Computed values

| Crystal | Space group | Case | Functional | Result |
|---|---|---|---|---|
| Sn2ZnO3 | Pmn21 | sheet, 1 layer | r²SCAN | average electron effective mass 0.57 m₀ |
| NbVGe2Sb2 | P4mm | neutral vanadium antisite on the Nb site, 24-atom simulation cell, with respect to the elemental phases | MACE-MPA-0 (machine-learned potential) | formation energy 0.9 eV |